Simulation summary

cubic NaMoCs₂F₆ (Fm3̄m, cubic), -1.2% biaxial strain in the (111) plane
functional: PBEsol
net moment: 0.30 μB/atom

trigonal NbSiC₂ (P3m1, trigonal), P3m1 order with 25% unlike pairs
functional: optB88-vdW
density of states within about 0.4 eV of the Fermi level: 0.347 states/eV per atom

tetragonal GePb₃ (P4̄m2, tetragonal), at 2 GPa
functional: PBEsol
density of states within about 0.2 eV of the Fermi level: 0.225 states/eV per atom

monoclinic ZnSiO₃ (C2/m, monoclinic), +3% uniaxial strain along [010]
functional: PET-MAD-S 1.6+D3(BJ) (machine-learned potential)
energy relative to the unstrained cell: 7.681 meV/atom
uniaxial stress, positive in tension: 8.556 GPa

monoclinic TaAlO₄ (C2/m, monoclinic), +4.5% shear strain between [010] and [001]
functional: PBE
mean distance to the nearest neighbour: 1.884 Å
shortest distance from Al to its first shell of neighbours: 1.842 Å
longest distance from Al to its first shell of neighbours: 2.006 Å

tetragonal ordered CdS₀.₂₅Se₀.₇₅ (P4/mmm, tetragonal)
functional: LDA
remark: doubtful
density of states within about 0.2 eV of the Fermi level: 0.199 states/eV per atom

CuAu-ordered Ga₀.₅Al₀.₅N
functional: HSE06@PBE
theoretical band gap: 4.18 eV

NaCl-type CsF, at 4 GPa
functional: GW (G0W0 from PBE)
theoretical smallest direct gap: 8.298 eV

cubic TiPbO₃ (Pm3̄m, cubic), started as Pmmm
functional: PBE
energy of formation: -2.30 eV/atom
lab value: TiPbO3 (macedonite, P4mm): formation enthalpy -1198.7 kJ/mol (298.15 K)

trigonal ordered In₀.₅Al₀.₅As₀.₅Sb₀.₅ (P3m1, trigonal)
functional: PBEsol
volume: 28.7 Å³/atom

monoclinic Al₃Cu₂Ru₅ (P2/m, monoclinic)
functional: PW91
density of states within about 0.2 eV of the Fermi level: 1.100 states/eV per atom

monoclinic ordered Ba₀.₅Sr₀.₅Sb₂O₆ (P2/m, monoclinic)
functional: PBE+D3
volume: 16.2 Å³/atom

HfSnO4 (Cmmm), at 7.5 GPa
functional: PBEsol
lattice constant a: 6.681 Å
lattice constant b: 6.737 Å
lattice constant c: 3.173 Å
density: 8.400 g/cm³
mean distance to the nearest neighbour: 2.045 Å
shortest distance from Hf to its first shell of neighbours: 2.052 Å

tetragonal ZnLa₆GeC₂ (P4/mmm, tetragonal)
functional: PBE+D3
energy of formation: -0.17 eV/atom

monoclinic NiPt₂Co (Cm, monoclinic)
functional: r2SCAN
remark: doubtful: it includes the strain energy of another functional's geometry
energy of formation: -0.10 eV/atom

trigonal ordered WS₁.₅Se₀.₅ (P3m1, trigonal), -1.2% biaxial strain in the (0001) plane
functional: GFN1-xTB (tight binding)
theoretical band gap: 1.63 eV